First-principles data

an isolated pair of neutral Li and Ni atoms, lowest electronic state found by scalar-relativistic r²SCAN -> energy of the next electron configuration found above the lowest (0.07 Å apart) 0.64 eV, energy of the next electron configuration found above the lowest (0.1 Å apart) 0.55 eV, energy of the next electron configuration found above the lowest (0.125 Å apart) 0.51 eV, energy of the next electron configuration found above the lowest (0.15 Å apart) 0.52 eV, energy of the next electron configuration found above the lowest (0.2 Å apart) 0.61 eV, energy of the next electron configuration found above the lowest (0.25 Å apart) 0.74 eV